DFT results

* monoclinic HfO2 (P21/c), Sn on Hf's site next to interstitial N, charge 0, spin 1/2, about C1 symmetry: r2SCAN on HSE06 geometries total hafnium spin population 0.03 electrons, total nitrogen spin population 0.53 electrons, total oxygen spin population 0.45 electrons, total tin spin population 0.00 electrons